DFT results

* orthorhombic LaFeSi2 (Cmcm), (100) face, 6.2 Å thick film: hybrid DFT (HSE06) theoretical band gap Eg 0.00 eV
* tetragonal SnZn2Sb2 (I4cm): PET-MAD-S 1.6 (machine-learned potential) mean atomic volume 25.6 A^3/atom
* cubic TaWCr4 (F-43m), neutral V_Ta, 24-atom simulation cell: DFT (LDA) electronic density of states near the Fermi level (within about 0.4 eV) 0.989 states/eV per atom
* layered perovskite Sr2RuO4 (I4/mmm), Sc_Ru, substitution level 1/5: PBEsol+DMFT largest lasting magnetic moment of any d shell in the paramagnetic regime 1.267 μB, largest equal-time local magnetic moment of any d shell 1.934 μB